With r2SCAN, we obtain for Hf2ReZn (No. 225) a magnetic moment of 0.00 μB/atom.